tetragonal TaIr<sub>4</sub>Al<sub>5</sub> (space group No. 123), tantalum-site zirconium, substituted fraction x = 1/4 by r²SCAN → density of states N(E) averaged over approximately E<sub>F</sub> ± 0.4 eV 0.235 states/eV per atom
hexagonal La<sub>5</sub>Sn<sub>3</sub>Cl (space group No. 193), chlorine-site selenium, substituted fraction x = 1/4 by r²SCAN → unit-cell edge length a 9.665 Å, cell parameter along the c axis 7.006 Å, average nearest-neighbor distance at the 8-coordinate dopant site 3.165 Å, relative change in mean atomic volume 0.746 %